LiBiSiO₄ (space group Pnma), gap: HSE06, wavelength: 589, thickness: 500
functional: HSE06 (with r²SCAN's spin-orbit coupling added)
calculated SOC-corrected band gap: 4.05 eV
calculated offset of the smallest direct gap above the band gap in the presence of spin-orbit interaction: 0.20 eV

chalcopyrite CuAlTe₂, temperature: 900, carriers: electrons, doping: 19
functional: r²SCAN's bands with HSE06's correction to the gap (with spin-orbit coupling)
calculated SOC-corrected band gap: 2.06 eV
experiment: CuAlTe2 (I-42d): band gap = 2.06 eV

Cu₂HgSiS₄ (space group I4̄2m), temperature: 600, carriers: holes, doping: 19
functional: r²SCAN's bands with HSE06's correction to the gap (with spin-orbit coupling)
calculated SOC-corrected band gap: 1.53 eV

Ca₆SnO₈ (space group Fm3̄m), temperature: 300, carriers: electrons, doping: 19
functional: r²SCAN's bands with HSE06's correction to the gap (with spin-orbit coupling)
calculated SOC-corrected band gap: 4.90 eV

Zr3TiGe4O12 (space group Pm)
functional: HSE06
calculated SOC-corrected band gap: 3.81 eV
density: 4.85 g/cm3
E_compound − E_competing phases: 182 meV per atom

ordered Hf₀.₈₇₅Zr₀.₁₂₅O₂ (space group I4̄m2)
functional: HSE06
calculated SOC-corrected band gap: 6.23 eV

chalcopyrite AgGaTe₂, gap: HSE06, wavelength: 589, thickness: 500
functional: HSE06 (with r²SCAN's spin-orbit coupling added)
calculated SOC-corrected band gap: 1.07 eV
calculated offset of the smallest direct gap above the band gap in the presence of spin-orbit interaction: 0.00 eV
experiment: band gap = 1.32 eV (chalcopyrite, direct)

Al2Te2Se (space group Cc), temperature: 600, carriers: electrons, doping: 19
functional: r²SCAN's bands with HSE06's correction to the gap (with spin-orbit coupling)
calculated SOC-corrected band gap: 2.73 eV

chalcopyrite CuAlSe₂ (space group I4̄2d), temperature: 300, carriers: holes, doping: 19
functional: r2SCAN
calculated SOC-corrected band gap: 1.48 eV
experiment: band gap = 2.67 eV (chalcopyrite)

SrZn₇O₈ (space group P3m1)
functional: HSE06
calculated SOC-corrected band gap: 2.67 eV
density: 5.43 g/cm3
E_compound − E_competing phases: 57 meV per atom

CuGa₃P₂Se₂ (space group P4̄m2), temperature: 600, carriers: holes, doping: 19
functional: r²SCAN's bands with HSE06's correction to the gap (with spin-orbit coupling)
calculated SOC-corrected band gap: 1.55 eV

Y2TeSe2 (space group Immm), temperature: 600, carriers: holes, doping: 19
functional: r²SCAN's bands with HSE06's correction to the gap (with spin-orbit coupling)
calculated SOC-corrected band gap: 2.06 eV

HgBeSe₂ (space group I4̄2d), temperature: 300, carriers: holes, doping: 19
functional: r2SCAN
calculated SOC-corrected band gap: 1.29 eV

RaSr₃Zr₄O₁₂ (space group P4/mmm)
functional: r²SCANh
calculated SOC-corrected band gap: 4.62 eV
density: 6.02 g/cm3
E_compound − E_competing phases: 38 meV per atom

MgGa₂SiN₄ (space group Pmn2₁), temperature: 300, carriers: electrons, doping: 19
functional: r²SCAN's bands with HSE06's correction to the gap (with spin-orbit coupling)
calculated SOC-corrected band gap: 4.46 eV

MgIn₁₀O₁₆ (space group R3m)
functional: HSE06
calculated SOC-corrected band gap: 2.49 eV

Zn₂SiSe₄ (space group I4̄2m), temperature: 600, carriers: holes, doping: 19
functional: r²SCAN's bands with HSE06's correction to the gap (with spin-orbit coupling)
calculated SOC-corrected band gap: 3.21 eV